First-principles data

Hf on Al's site in Al2SbAs in P-4m2 (an ordered alloy, with the pure elements as reservoirs) was studied in r²SCAN+rVV10 with HSE06 band edges (remark: not checked against measurements), where its midgap formation energy equals 0.85 eV and its most stable charge state with the Fermi level at midgap equals 1 e.
An O atom (bonded to 3 In and 1 Zn; 3.34 Å from the defect) at interstitial H (charge -1; as a hydroxyl; nearest metals In at 2.6 Å, In at 2.8 Å, In at 2.8 Å, In at 2.8 Å and In at 3.2 Å) in amorphous indium-zinc oxide (2:1 In:Zn) was studied in r2SCAN (remark: not checked against measurements; a learned potential made the glass; it may ionize in a larger cell; metals trap two of the electrons, and in HSE06 such forms are almost never as stable as charge +1; includes a lasting rearrangement of the glass; without the cell's charged background, about 0.2 eV higher per unit of positive charge; with the core hole its sign may differ), where its initial-state O 1s core-level binding energy shift relative to the O average in the defect-free film equals 0.27 eV and its O 1s binding energy shift without final-state effects, relative to the same atom in the absence of the defect equals 0.01 eV.
A Ga atom (bonded to 4 O; 3.36 Å from the defect) at interstitial H (charge -1; as H on metal; nearest metals Ga at 1.6 Å, Ga at 1.9 Å, Zn at 3.1 Å, In at 3.1 Å and Ga at 3.4 Å) in amorphous In-Ga-Zn-O (In:Ga:Zn = 2:1:2) was studied in HSE06 on r²SCAN geometries (remark: such values missed their lab check; a learned potential made the glass; usually not the lowest form at this charge; includes a lasting rearrangement of the glass), where its ⁷¹Ga quadrupolar coupling constant C_Q equals -20.0 MHz.
The beryllium–phosphorus complex (Be(Ga)–P(N)) in wurtzite GaN in P63mc (charge 0, spin 1/2, about Cs symmetry) was studied in r²SCAN on HSE06 geometries, where its spin population summed over all Be atoms equals 0.06 electrons, its spin population summed over all Ga atoms equals 0.05 electrons, its spin population summed over all N atoms equals 0.47 electrons and its spin population summed over all P atoms equals 0.43 electrons.
Within r²SCAN+rVV10, the reaction Si-O + HCl → Si-Cl + H-O of one molecule with one Si-O bond in amorphous SiO2 of low density (at one 1.64 Å bond picked for a low product, with the attacked Si bonded to 4 O, and the leaving O to 2 Si at an angle of 134° to the bond) (remark: this method missed its lab check on reaction energies; the glass is a bond-switching model) is found to have a reaction energy relative to the gas-phase molecule and the pristine glass (negative = exothermic) of -0.27 eV.
the reaction HCOOH* → HCO* + OH* on Rh(111) precovered with 2.5 Me-amd per nm² (1.57 nm² cell, Me-amd: N,N'-dimethylacetamidinate) was studied in harmonic transition-state theory on optB88-vdW//rev-vdW-DF2 (remark: the same calculation in rev-vdW-DF2 missed its lab check on clean surfaces' barriers; the barrier may be too high, as the path starts above the reactants' lowest state), where its log10 of the forward rate constant in s⁻¹ at 200 °C equals 5.6, its log10 of the forward rate constant in s⁻¹ at 300 °C equals 6.5, its log10 of the forward rate constant in s⁻¹ at 400 °C equals 7.2 and its log10 kb (s⁻¹ per site, unit coverages) at 300 °C equals 7.5.
Within r²SCAN+rVV10, polar orthorhombic (Pca21) Hf0.5Zr0.5O2 with Al on 6.25% of the cation sites and H on 3.12% of the anion sites (stress-free, one quasi-random Hf15Zr15Al2O62H2 cell) is found to have a Q_Bader(Al), mean of 2.59 e, a Q_Bader(Hf), mean of 2.72 e, a Q_Bader(Zr), mean of 2.68 e, a Q_Bader(O), mean of -1.37 e and a Q_Bader(H), mean of -0.62 e.
outward diffusion of F on Si-terminated TiSi2 (C49) (021) (axes a < c < b, 1.2 F atoms/nm², from its most stable site 2.37 to 4.73 Å deep to that up to 2.37 Å deep) was studied in RPBE on rescaled rev-vdW-DF2 geometries (remark: not checked against measurements; the real surface would probably be partly covered by its own adatoms; metastable, as a structure with a displaced host atom lies lower; a lower route may have been missed), where its overall energy barrier without zero-point correction equals 0.00 eV.